DFT results

hexagonal chromium disilicide, uniaxial strain ε = +3% along [11-20]; PBEsol; minimum optical phonon frequency ω_min at the Γ point (imaginary modes negative) 200.7 cm⁻¹